| Compound | Functional | r(W-C), leaving ligand, reactant geometry [Å] | Total Wiberg-Mayer bond order to the dissociating ligand | Relaxed force constant of the dissociating bond [N/m] | q_Bader(leaving ligand) in the reactant [e] | Electronic dissociation energy to unrelaxed fragments [kJ/mol] |
|---|---|---|---|---|---|---|
| gas-phase reaction W(CO)5(NMe3) → W(CO)4(NMe3) + CO | PBE0-D3(BJ) | 2.034 | 0.87 | 246 | -0.32 | 222 |